Calculated properties

When Ca2Cl2O2Zn (I4/mmm, #139) is calculated with PBEsol+D3 (remark: without LO-TO splitting), the highest Γ-point phonon frequency is 630 cm⁻¹.